Computed values

crystal & symmetry & system & functional & remark & result \\
\hline
thermal ALD of Rh on Rh(111) from Rh(Me-amd)(CO)2, then (CH3)2NNH2 & - & doses: 10 Pa for 2 s then 100 Pa for 10 s, with 5 s purges, Me-amd: N,N'-dimethylacetamidinate & a mean-field microkinetic model on optB88-vdW//rev-vdW-DF2 (worse than guessing on published processes) & this model missed its lab check; the model has no sink for the precursor's carbon, so any that stays limits growth; no growth of Rh, with solid C favoured; that may be false, as this functional puts deposition too far uphill & net Rh growth per cycle (100 °C) 0.0057 atoms/nm²; net Rh growth per cycle (200 °C) 0.024 atoms/nm² \\
an O vacancy with added H near the interface of amorphous SiO2 on amorphous InGaZnO4 (model 2) & - & 1.8 Å into the amorphous SiO2 from interface 2 & HISS & one site in one model; the passivant doesn't stay bonded at the defect; its depth differs with its charge; not checked against measurements & passivation reaction energy (negative if exothermic) exchanging atoms with H2 molecules (Fermi level at mid-gap of amorphous InGaZnO4) -1.27 eV \\
isolated Ti adatom on an unsupported 1T-SnSe$_{2}$ monolayer & - & - & dielectric-dependent range-separated hybrid r²SCAN & depends on the cell's size; such values missed their lab check & transition level above valence band (+2/+1) 1.00 eV; transition level below conduction band (+2/+1) 1.37 eV; transition level relative to the vacuum level (+2/+1) -6.05 eV \\
β-Si3N4 & P63/m & Y on Si's site, charge +1, spin 1, about Cs symmetry, nucleus: Si with 4 N at 1.73 to 1.75 Å, 3.32 Å from the atom with the most spin, mean of 2 alike & DD-PBE0 on HSE06 geometries & the isotropic part lacks core polarization & isotropic ²⁹Si hyperfine coupling a 2.94 MHz; axial ²⁹Si hyperfine coupling b (A∥ = a + 2b) -0.43 MHz \\
YH + H⁻ channel of DEA to gaseous YH$_{2}$ & - & - & r²SCAN-D4//ωB97X-D3(BJ) & not checked against measurements & thermochemical threshold energy at 0 K 2.31 eV \\
bare Mo(110) & - & ordered monolayer of the amine C18H39N (R-NH2 → RNH2*, R = octadecyl), 4.09 molecules per nm², 2 per cell & rev-vdW-DF2 & - & number of gauche bonds in the tails 0 per cell; mean number of bonds to the surface 1 per molecule; mean bond length from the molecule's N to the surface's Mo 2.33 Å \\
gas-phase reaction Ga(OMe)3 + H2O → Ga(OH)(OMe)2 + MeOH & - & - & CCSD(T)//PBE0-D3(BJ) & not checked against measurements; the saddle lies below the separated products; the reactants first form a complex; the barrier from the reactants' complex may be much higher & activation enthalpy at 298 K (one step, from separated reactants) -33.8 kJ/mol \\
loss of one H atom from adsorbed CH$_{3}$C(O)NCH to the Cu(111) surface, leaving CH$_{3}$C(O)NC* and H* & - & - & optB88-vdW//rev-vdW-DF2 & the same calculation in rev-vdW-DF2 missed its lab check & activation barrier from the adsorbed reactant 0.86 eV \\
α-aluminum(III) oxide & - & substitutional Ag on the Al site, -2 charge state, Ag relaxed off-center, excluding scattering by free carriers, orientationally averaged & r²SCAN + T-matrix and Boltzmann transport & this method missed its lab check on dopants that give free carriers; the defect's scattering is probably a little low; may not be converged in the phonon mesh & lattice thermal conductivity at 300 K (1e17 defects/cm³) 39.5 W/(m K); lattice thermal conductivity at 300 K (1e18 defects/cm³) 39.2 W/(m K); lattice thermal conductivity at 300 K (1e19 defects/cm³) 36.6 W/(m K); lattice thermal conductivity at 300 K (1e20 defects/cm³) 25.9 W/(m K); lattice thermal conductivity at 300 K (1e21 defects/cm³) 10.9 W/(m K) \\
clean Si0.5Ge0.5(001)-2×1 & - & band of the antisymmetric Ge-H stretch of GeH3 bonded to Si (one mode per cell) at the reacting site after the step GeH4(g) → GeH3* + H* (at the two atoms of one dimer (bare Si and bare Si)), computational cell 2.5 nm² in area & DFT (PBEsol) & the product may have lower forms & harmonic wavenumber 2088 cm-1 \\
CF3C(O)2CHC(CF3)O adsorbed on Ru(0001) & - & - & rev-vdW-DF2 & this method missed its lab check & formation energy (against H2O(g), CH4(g), HF(g) and H2(g)) 8.21 eV \\
2H-tungsten(IV) selenide & P6$_{3}$/mmc, No. 194 & substitutional La on the W site & DD-RSH-CAM & a charge may not be stable; this method missed its lab check & lowest stable charge -3 e \\
MoCl$_{5}$ adsorbed on bare α-quartz SiO$_{2}$(0001) with siloxane-bridge termination & - & molecularly adsorbed at 0.70 per nm² & r²SCAN+rVV10 & - & deformation energy of the surface 0.01 eV; deformation energy of the adsorbate 0.05 eV; interaction energy of the deformed adsorbate and surface -0.49 eV; nonlocal dispersion term of the adsorption energy -0.36 eV; zero-point energy change on adsorption 0.02 eV; highest harmonic wavenumber of the adsorbate 466 cm-1 \\
gaseous MoF3Cl2 & - & name: dichlorotrifluoromolybdenum & ωB97M-V//ωB97X-D3(BJ) & - & Mo 4d share of the extra electron's orbital in the relaxed anion 66 %; F 2p share of the extra electron's orbital in the relaxed anion 18 %; Cl 3p share of the extra electron's orbital in the relaxed anion 10 %; share of the extra electron's orbital in the relaxed anion that lies outside the free atoms' occupied shells 5 %; root-mean-square radius of the extra electron's orbital in the relaxed anion 1.4 Å \\
slab model of the monoclinic ZrO$_{2}$ (110) surface (P21/c, free-standing, 8 cation layers) & - & 2 Cl in place of one O, substitution density 1 per 39 Å² on each surface & r²SCAN+rVV10 & not checked against measurements & change from the bulk in the spacing between cation layers 1 and 2 (counted from the surface, mean of both faces) -4.1 %; change from the bulk in the spacing between cation layers 2 and 3 (counted from the surface, mean of both faces) 1.9 %; change from the bulk in the spacing between cation layers 3 and 4 (counted from the surface, mean of both faces) -0.8 %; change from the bulk in the spacing between cation layers 4 and 5 (counted from the surface, mean of both faces) 0.7 % \\
Al$_{7}$GaN$_{8}$ & Cm, No. 8 & substitutional Hf on the Al site, atomically ordered alloy, substitution at the 4b Wyckoff site, 4 neighbouring N atoms, average site–N distance 1.89 Å & DD-RSH-CAM & spin-orbit coupling matters here, and is left out; less sure for a partly filled d or f shell; a charge may not be stable; a lower state may be missing; this method missed its lab check & transition level above valence band (0/-2) 5.86 eV; transition level below conduction band (0/-2) 0.13 eV \\
the gas-phase reaction CH3NCCH2 → CH2CN + CH3 & - & - & optB88-vdW//PBE0-D3(BJ) & - & reaction enthalpy at 298 K 226.1 kJ/mol \\
Al_Si defect 2.5 Å beneath the Ni/Si-terminated (111) surface of NiSi & - & c > a > b cell setting & RPBE on rescaled rev-vdW-DF2 geometries & the same calculation in rev-vdW-DF2 missed its lab check on pure metals & substitution energy (Al taken from solid Al, Si returned to solid Si) -0.06 eV; segregation energy (from the like site 4.9 Å deep, negative if this site is favored) 0.05 eV \\
a-Ga-Zn-O (cation ratio Ga:Zn = 2:1) & - & H atom (neighbours Ga at 1.58 Å (which has 3 O); nearest O at 2.62 and 2.75 Å) at an O vacancy holding one H (charge +1; as H on metal; the missing O was bonded to 2 Ga and 1 Zn; nearest metals Ga at 1.8 Å, Zn at 2.2 Å, Ga at 2.8 Å, Ga at 3.1 Å and Ga at 3.3 Å) & HSE06 on r²SCAN geometries & such values missed their lab check, which had only other elements; a learned potential made the glass & quadrupole coupling C_Q of ²H 0.072 MHz; field-gradient asymmetry η 0.05 \\
reaction Ru(OH)(g) + e⁻ → Ru⁻(g) + OH(g) & - & - & B2GP-PLYP-D3(BJ)//ωB97X-D3(BJ) & not checked against measurements; an atom's spin-orbit lowering may be too small & thermochemical threshold energy at 0 K 2.40 eV \\
amorphous InGaZnO4 (cooled at 3 K/ps) & - & O atom (bonded to 3 In and 1 Ga; 3.70 Å from the defect) at interstitial H (charge +1; as a hydroxyl; nearest metals Zn at 2.5 Å, In at 2.6 Å, Ga at 2.9 Å, Zn at 2.9 Å and Zn at 3.1 Å) & DFT (r2SCAN) & not checked against measurements; a learned potential made the glass; includes a lasting rearrangement of the glass; without the cell's charged background, about 0.2 eV higher per unit of positive charge; with the core hole its sign may differ & initial-state O 1s binding-energy shift (relative to its element's mean in the defect-free film) 0.21 eV; initial-state O 1s binding-energy shift (relative to the same atom without the defect) -0.04 eV \\
the sublimation 1/2 Al2(NEt2)2(tBu)2Cl2(s) → AlC8ClH19N(g) & - & molecular crystal, space group P-1, 1 formula unit per primitive cell, hypothetical packing copied from the Ga analogue & rev-vdW-DF2 & this method missed its lab check on differences between like compounds & change in zero-point energy on sublimation -7.2 kJ/mol \\
the aqueous cleavage of the Si-N bond of SiF3-NH2 (a cluster model of silicon nitride) by water & - & 3 further explicit waters, in pure water, associative path & ωB97M-V/SMD//B3LYP-D4 & this method missed its lab check & Gibbs energy of the reactant complex relative to the separated reactants (25 °C) 21.2 kJ/mol; Gibbs energy of the first intermediate relative to the separated reactants (adduct, 25 °C) 8.8 kJ/mol; Gibbs energy of the second intermediate relative to the separated reactants (adduct, 25 °C) 16.1 kJ/mol; Gibbs energy of the third intermediate relative to the separated reactants (adduct, 25 °C) -45.7 kJ/mol; Gibbs energy of the fourth transition state relative to the separated reactants (Si-N breaks, 25 °C) -10.4 kJ/mol; Gibbs energy of the product complex relative to the separated reactants (25 °C) -79.9 kJ/mol \\
dissociative ionization of gaseous Pt(CO)$_{2}$(PH$_{3}$) by electron impact to give Pt(CO)(PH$_{3}$) + CO⁺ + 2 e⁻ & - & - & B2GP-PLYP-D3(BJ)//ωB97X-D3(BJ) & not checked against measurements & thermochemical threshold energy at 0 K 15.08 eV \\
amorphous Ga2O3 & - & Ga atom (bonded to 5 O; 3.73 Å from the defect) at interstitial H (charge +1; as a hydroxyl; nearest metals Ga at 2.4 Å, Ga at 2.5 Å, Ga at 2.6 Å, Ga at 2.6 Å and Ga at 2.7 Å) & HSE06 on r²SCAN geometries & such values missed their lab check; a learned potential made the glass & quadrupole coupling C_Q of ⁷¹Ga 15.2 MHz \\
the gas-phase dissociative ionization e⁻ + Al(MeCp)Me2 → Al(MeCp)Me⁺ + CH3 + 2 e⁻ & - & - & r²SCAN-D4//ωB97X-D3(BJ) & not checked against measurements & thermochemical threshold energy at 0 K 8.04 eV \\
SiBr$_{4}$ + SiH$_{2}$Cl$_{2}$ → SiBr$_{3}$Cl + SiH$_{2}$BrCl (gas-phase ligand exchange) & - & - & ωB97X-D3(BJ) & - & activation entropy at 298 K and 1 bar (from separated reactants, singlet path) -156.6 J/(mol K); zero-point contribution to the activation enthalpy (from separated reactants, singlet path) 0.8 kJ/mol \\
interstitial O in amorphous In-Zn-O with an In/Zn atomic ratio of 2/1 & - & at a site where it rests at charge 0 as a peroxide ion, with O bonded to In at 2.26 Å, In at 2.31 Å, In at 2.34 Å, and O bonded to In at 2.22 Å, In at 2.33 Å, Zn at 2.47 Å, Fermi level at the conduction band minimum, against ½O2 & DFT (r2SCAN) & a learned potential made the glass; not checked against measurements, and a related check on crystals missed; one site in one model & formation energy (charge 0) 0.37 eV; formation energy (charge -2) -0.60 eV \\
bare wurtzite ZnO(10-10) & - & reaction Zn* + 2 Hhfac(g) → Zn vacancy holding 2 H + Zn(hfac)2(g) at a top Zn atom (originally bonded to 3 O), 1.34 nm² cell & r²SCAN+rVV10 & this method missed its lab check on which materials etch; a structure isn't fully relaxed & overall reaction energy per atom removed -1.13 eV \\
aqueous cleavage of the Ge-Ge bond of GeH3-GeH3 (a cluster model of germanium) by HF2⁻ & - & microsolvated by 3 extra waters, 1 mol/L etchant, direct reaction without forming an adduct, not the most favorable path found & r²SCAN-D4/SMD//B3LYP-D4 & this method missed its lab check; rough, as a constrained structure stands in for a saddle; ωB97M-V's barriers for Ge and SiGe are far above those from measured etch rates & Gibbs energy barrier at 25 °C (largest rise from the reactants or any minimum reached first) 149.5 kJ/mol \\
unsupported (010) nanosheet comprising 6 cationic layers of orthorhombic Pca21-Hf$_{0.5}$Zr$_{0.5}$O$_{2}$ & - & bare slab strained biaxially to +1.5%, with c as the polar axis and Hf planes alternating with Zr planes & r²SCAN+rVV10 & not checked against measurements; it may have no barrier to the lower form; only metastable & mean bond length of O bound to 2 cations (at the surface) 1.98 Å; mean Bader charge of O bound to 2 cations (at the surface) -1.22 e; mean bond length of O bound to 4 cations (at the surface) 2.24 Å; mean Bader charge of O bound to 4 cations (at the surface) -1.37 e \\
NiAl(110) at a terrace Cl density of 1.1 per nm² & - & etch step *Ni + *Cl → NiCl(g) (the Ni is an adatom, and takes Cl from the terrace), periodic surface cell, 0.92 nm² in area & rev-vdW-DF2//r²SCAN+rVV10 & not checked against measurements; another form of the site takes a further ligand with no barrier; the open-shell product is less sure & reaction energy (to the separated products) 3.19 eV \\